Simulation summary

crystal, symmetry, system, method, remark, result, lab value
SiC, P63mc, "O_C at the C core of the basal-plane 90° Shockley partial dislocation, 4H polytype, Burgers vector 1/3⟨1-100⟩, line along ⟨11-20⟩, glide plane (0001), core structure: glide set, with the double-period reconstruction, one defect per 12.3 Å of line", r2SCAN, this method missed its lab check in Si, "segregation energy from the bulk (charge state +2) to the dislocation core (charge state 0), Fermi level at mid-gap, sign chosen so that positive means attraction 3.18 eV; defect–dislocation binding energy for q = 0, positive for attraction 4.25 eV", -
LaPd5, P6/mmm, r2SCAN-relaxed structure, r²SCAN + Boltzmann transport with a constant relaxation time, this method missed its lab check on Hall coefficients for a constant mean free path, "ordinary RH (B ∥ a, B → 0, 295 K) 1.23 ×10⁻¹⁰ m³/C; 295 K low-field ordinary Hall coefficient (B along c, electrons negative, holes positive) 1.68 ×10⁻¹⁰ m³/C; direction-averaged initial slope dρ_H/dB of the ordinary Hall resistivity at 295 K (negative if electron-like) 1.38 ×10⁻¹⁰ m³/C", -
"monoclinic (P21/c) Hf0.5Zr0.5O2 with Y on 3.12% of the cation sites, Sc on 3.12% of the cation sites and compensating vacancies on 1.56% of the O sites", -, "stress-free, one quasi-random Hf15Zr15YScO63 cell", HSE06, not checked against measurements, one third of the trace of the optical dielectric tensor 4.33, -
amorphous phase of In-Ga-Zn-O with 2:2:1 cation stoichiometry, -, "Ga atom (bonded to 4 O; 3.98 Å from the defect) at interstitial H (charge +1; as a hydroxyl; nearest metals Ga at 2.4 Å, In at 2.5 Å, Zn at 2.8 Å, Ga at 2.9 Å and In at 3.4 Å)", r2SCAN, "not checked against measurements; a learned potential made the glass; without the cell's charged background, about 0.2 eV higher per unit of positive charge; with the core hole its sign may differ", "initial-state Ga 1s core-level shift (CLS) from the mean Ga binding energy in the defect-free film 0.46 eV; initial-state contribution to the Ga 1s binding energy shift, referenced to the same atom with no defect present 0.03 eV", -
"ABC-type thermal ALD of Ir on Ir(111) (A = IrCp(CO)2, B = HI, C = H2)", -, "doses: 10 Pa for 2 s then 100 Pa for 10 s then 100 Pa for 10 s, with 5 s purges", a mean-field microkinetic model on RPBE//rev-vdW-DF2 (worse than guessing on published processes), "this model missed its lab check; the precursor already loosens a ligand as it lands; the model has no sink for the precursor's carbon, so any that stays limits growth; no growth of Ir; that may be false, as this functional puts deposition too far uphill", net Ir deposition per ALD cycle at 100 °C 0.00 atoms/nm², -
OH-terminated amorphous Al2O3 (7.2 OH nm⁻²), -, "reaction [C6H6N]* + MoOCl4 → Cl* + [C6H6N]MoOCl3 at a full inhibitor layer of aniline (bound by aniline + OH* → C6H6N* + H2O; 4.5 per nm²), supercell area of 1.11 nm²", optB88-vdW//r²SCAN+rVV10, not checked against measurements; in the adsorbed product the ligand only bridges to the surface; one patch of a glass that a learned potential made; the slab has a lower form, "reaction energy to the adsorbed products, relative to the separated reactants 2.38 eV", -
gas-phase reaction HfCl3(SH) → HfCl3 + SH, -, -, a collision-limit estimate on CCSD(T)//PBE0-D3(BJ), not checked against measurements, log10 of an upper bound on the high-pressure rate constant in s⁻¹ at 200 °C -25.6; log10 of an upper bound on the high-pressure rate constant in s⁻¹ at 300 °C -18.2; log10 of an upper bound on the high-pressure rate constant in s⁻¹ at 400 °C -13.0, -
gas-phase ligand exchange Ru(EtCp)(dmpd) + AlH3 → RuH(dmpd) + AlH2(EtCp), -, "dmpd: 2,4-dimethylpentadienyl", transition-state theory with Eckart tunneling on PW6B95-D3(BJ)//ωB97X-D3(BJ), "not checked against measurements; in ωB97M-V at 300 °C it's limited by the products' separation, so only an upper bound; one step's saddle wasn't found in DFT", log₁₀[k∞(100 °C)/(cm³ molec⁻¹ s⁻¹)] -35.3; log₁₀[k∞(200 °C)/(cm³ molec⁻¹ s⁻¹)] -29.1; log₁₀[k∞(300 °C)/(cm³ molec⁻¹ s⁻¹)] -25.1; log₁₀[k∞(400 °C)/(cm³ molec⁻¹ s⁻¹)] -22.3, -
gaseous CHFBr2, -, name: dibromofluoromethane, PBE0-D3(BJ)//ωB97X-D3(BJ), not checked against measurements, adiabatic ionisation potential (AIP) for forming the rearranged cation 10.13 eV; adiabatic EA with the anion optimized to a complex of weakly interacting fragments 1.10 eV; VDE (anion optimizes to a loose complex of fragments) 3.64 eV, -
molecular O2 at an interstitial site in a-InGaZnO4 with a reduced density of 4.75 g/cm³, -, "charge -2, as a peroxide ion, with O bonded to In at 2.12 Å, and O bonded to In at 2.15 Å, In at 2.16 Å", r2SCAN, a learned potential made the glass; in a larger cell the conduction band may take its electrons, "O–O bond length 1.474 angstrom; ω_max of the defect (harmonic, host fixed) 888 cm^-1; mean q_Bader of that O -0.69 e", -
monoclinic ZrO2, P21/c, "Zr-site Cu, charge 0, spin 1/2, about C1 symmetry, nucleus: Zr with 7 O at 2.05 to 2.28 Å, 2.11 Å from the atom with the most spin", HSE06, -, net unpaired spin inside the atomic Voronoi polyhedron -0.009 electrons; s-orbital spin population in the atom's PAW sphere -0.003 electrons; PAW-sphere p spin population of the atom -0.001 electrons; d-orbital spin population in the atom's PAW sphere -0.009 electrons; f-orbital spin population in the atom's PAW sphere 0.001 electrons, -
Al(CH3)2I/Mo(321) adsorption system, -, -, detailed balance with unit sticking on RPBE//rev-vdW-DF2, "the same calculation in rev-vdW-DF2 missed its lab check on binding energies; some starts fell apart, so it may be short-lived", log10 of the desorption rate constant in s⁻¹ at 200 °C 0.7; log10 of the desorption rate constant in s⁻¹ at 300 °C 3.8; log10 of the desorption rate constant in s⁻¹ at 400 °C 6.0, -
"GaN(10-10), with one F on each top Ga and one H on each top N", -, "etch step *GaF + *N + HF(g) + H2O(g) → *GaF-F + *N-H + H2O(g) (HF splitting its H-F bond over GaF and N, with H2O as the proton's relay), 0.99 nm² cell", RPBE//r²SCAN+rVV10, not checked against measurements, "total binding energy of the two co-adsorbed molecules before reaction (negative if bound) -0.57 eV; ΔE_rxn (separated reactants → separated products) 0.82 eV; energy change from the separated reactants to the products as adsorbed, desorption not included 2.20 eV", -
CH3CH adsorbed on the N termination of epsilon-TaN(10-11), -, -, rev-vdW-DF2, -, "d_min(C–Ta), adsorbate C to surface Ta 2.14 angstrom; d_min(H–Ta), adsorbate H to surface Ta 2.12 angstrom; d_max(C-H) within the adsorbate 1.14 angstrom; C–C bond length in the adsorbate 1.54 angstrom", -
"Cr(CO)6 adsorbed on Ru(0001), with a quarter layer of O in hcp hollows (2×2)", -, "coverage 0.99 per nm², intact", rev-vdW-DF2, "at best metastable, as a reacted form is lower in r2SCAN+rVV10", d_min(Cr_ads-Ru_surf) 2.74 angstrom, -
OH-terminated amorphous Ta2O5 (4.7 OH nm⁻²), -, "reaction Mo(C6H6)2 → Mo(C6H6)* + C6H6, 10 Pa gas pressure, 1.27 nm² cell", transition-state theory on rev-vdW-DF2//r²SCAN+rVV10, this method missed its lab check on sticking probabilities; a lower path may exist; a structure isn't fully relaxed; one patch of a glass that a learned potential made; the adsorbed product is no minimum; the products lie above the transition state; the slab has a lower form; with estimated vibrations, "log10 of net reaction events per site per second at 150 °C, disregarding competing reactions -17.6; log10 of net reaction events per site per second at 250 °C, disregarding competing reactions -13.6; log10 of net reaction events per site per second at 350 °C, disregarding competing reactions -11.0; log10 of net reaction events per site per second at 450 °C, disregarding competing reactions -9.0", -
a-InGaO (In:Ga = 1:5), -, "Ga atom (bonded to 4 O; 2.96 Å from the defect) at an O vacancy holding two H (charge 0; as two H on metals; the missing O was bonded to 3 Ga; nearest metals Ga at 2.0 Å, Ga at 2.0 Å, Ga at 2.5 Å, Ga at 3.2 Å and Ga at 3.6 Å)", r2SCAN, such values missed their lab check; a learned potential made the glass, ⁷¹Ga quadrupolar coupling constant C_Q 14.2 MHz; EFG tensor asymmetry 0.85, -
pyrrole adsorbed on a free monolayer of MoS2, -, "coverage 0.72 per nm², intact", r²SCAN+rVV10, -, "substrate deformation energy E_def,sub 0.00 eV; E(adsorbate in adsorbed geometry) − E(relaxed free adsorbate) 0.00 eV; adsorbate-surface interaction energy E_int at the adsorbed geometry -0.49 eV; nonlocal correlation contribution to the adsorption energy (dispersion) -0.29 eV", -
Al3Ti(110) slab with one Hf atom substituted at the Ti site 4.0 Å below its Al-terminated surface, -, -, r²SCAN+rVV10 on rescaled rev-vdW-DF2 geometries, "the same calculation in rev-vdW-DF2 missed its lab check on pure metals; run without spin, though it may be magnetic", "E_sub (Hf replacing Ti, solid Hf and Ti as references) 0.14 eV", -
gas-phase reaction AlMe2(iBu) → AlMe2 + iBu, -, -, ωB97M-V//PBE0-D3(BJ), not checked against measurements, "bond dissociation energy at 298 K (as an enthalpy) 338.8 kJ mol⁻¹; free energy change ΔG for the reaction at 298 K, 1 bar 286 kJ mol⁻¹; free energy change ΔG for the reaction at 500 K, 1 bar 248 kJ mol⁻¹; free energy change ΔG for the reaction at 700 K, 1 bar 210 kJ mol⁻¹", -
reaction AlH3(N(CH3)3)* → AlH2(N(CH3)3)* + H* on Al-terminated RuAl(100) precovered with 22.3 Ru per nm², -, A = 1.07 nm², harmonic transition-state theory on RPBE//rev-vdW-DF2, "the layer is metastable; may be too fast, as any rise to the separated fragments isn't counted", log₁₀ of the surface reaction probability per collision from the gas phase at 300 °C 0.0, -
gaseous MgF2⁻, -, "doublet, anion of: magnesium difluoride", ωB97X-D3(BJ), -, stockholder (Hirshfeld) charge on Mg 0.01 e; Hirshfeld net atomic charge on each fluorine -0.51 e; Hirshfeld atomic spin population of magnesium 0.94; Hirshfeld spin population per F atom 0.03, -
alpha-Ga2O3, R-3c, Si on Ga's site, DD-RSH-CAM + a hydrogenic model with r²SCAN's band mass, the host's gap may be too wide; this method missed its lab check, donor level (+1/0) above Ev 5.89 eV; donor level (+1/0) below Ec 0.02 eV, "Ga2O3 (β, C2/m): defect level below the conduction band = 28.5 meV (single crystal, for Si, donor, Si concentration 1.43e17 cm-3, temperature-dependent Hall effect), defect level below the conduction band = 30 meV (for Si, shallow donor, temperature-dependent Hall effect)"
zinc-blende GeSi, F-43m, "Sn on Si's site, ordered model, neutral, 1e20 defects/cm³", r²SCAN + T-matrix and Boltzmann transport, "this method missed its lab check; the real, disordered material conducts heat much less well", phononic thermal conductivity kph at 200 K 72.2 W/mK; phononic thermal conductivity kph at 400 K 42.3 W/mK; phononic thermal conductivity kph at 600 K 31.4 W/mK, -
splitting of the free VBr⁺ molecular ion into a singly charged vanadium cation and a neutral bromine atom, -, -, ωB97M-V//ωB97X-D3(BJ), "not checked against measurements; includes a large, rough spin-orbit shift", energy of dissociation at 0 K 2.84 eV, -
bare TiN(100) slab, -, "bis(ethylcyclopentadienyl)ruthenium adsorbed on a full inhibitor layer of pivalic acid (bound by tBuCOOH → C5H9O2* + ½ H2; 3.9 per nm²), less one molecule per cell,, 10 Pa gas pressure, 1.78 nm² cell", transition-state theory on r²SCAN+rVV10, not checked against measurements; its electronic state is in doubt; with estimated vibrations, "log₁₀ of the equilibrium fractional surface coverage of the undissociated molecule at 250 °C, reactions excluded -9.2", -
SiHF3(ads) → SiHF2(ads) + F(ads) on Si-terminated Mo3Si(110), -, -, harmonic transition-state theory on RPBE//rev-vdW-DF2, -, "log₁₀ of the forward rate constant kf (s⁻¹) at 200 °C 6.0; log₁₀ of the forward rate constant kf (s⁻¹) at 300 °C 7.3; log₁₀ of the forward rate constant kf (s⁻¹) at 400 °C 8.2; log₁₀(k_−1/s⁻¹), reverse step, per site with θ = 1 for each reacting adsorbate, T = 300 °C 5.9; log₁₀ of the surface reaction probability per collision from the gas phase at 300 °C -8.4", -
elementary step cyclo[CH(SiCl2)CHCHCHCH]_ads → Cp_ads + SiCl2_ads at the silicon-terminated CoSi2(111) surface, -, -, RPBE//rev-vdW-DF2, not checked against measurements, "reaction energy E_rxn, non-interacting separate adsorbates -0.17 eV", -
α′-Ag3In, -, r2SCAN-relaxed structure, r2SCAN, -, ρ₀λ product (constant mean free path approximation) 9.11 ×10⁻¹⁶ Ω m², -
N + Ca system (two neutral atoms in free space), -, energetically most favorable electronic state identified, scalar-relativistic r²SCAN, -, highest occupied molecular orbital energy at a separation of 0.1 Å -3.06 eV; highest occupied molecular orbital energy at a separation of 0.125 Å -2.33 eV; highest occupied molecular orbital energy at a separation of 0.15 Å -2.02 eV; highest occupied molecular orbital energy at a separation of 0.2 Å -2.06 eV; highest occupied molecular orbital energy at a separation of 0.25 Å -2.27 eV; highest occupied molecular orbital energy at a separation of 0.3 Å -4.22 eV, -
Al(C2H5)3 adsorbed on Al-terminated γ-TiAl(110), -, -, detailed balance with unit sticking on optB88-vdW//rev-vdW-DF2, "the same calculation in rev-vdW-DF2 missed its lab check on binding energies; some starts fell apart, so it may be short-lived", log10 of the desorption rate constant in s⁻¹ at 200 °C 7.4; log10 of the desorption rate constant in s⁻¹ at 300 °C 9.4; log10 of the desorption rate constant in s⁻¹ at 400 °C 10.7, -
isolated slab with 2 metal-atom layers built from bulk antipolar Pbca Hf0.5Zr0.5O2 in the (100) orientation, -, "orientation given in the axes of a 10.0 × 5.2 × 5.1 Å cell, Hf planes alternating with Zr planes, both faces clean", one-shot HSE06 on r²SCAN+rVV10 orbitals and geometries, not checked against measurements; the k-mesh can miss a band edge, ionisation energy (mean of both faces) 8.23 eV; average electron affinity (EA) of the top and bottom surfaces 2.82 eV; theoretical bandgap (counting any surface states) 5.41 eV, -